At the r²SCAN+D3(BJ) level, a nanosheet of BiSbS<sub>2</sub>I<sub>2</sub> (Pmn2<sub>1</sub>) (2 layers thick) shows a mean electron effective mass of 0.34 electron masses.
At the GLLB-SC level, MgAsP (Pna2<sub>1</sub>) shows a mean electron effective mass of 0.51 electron masses.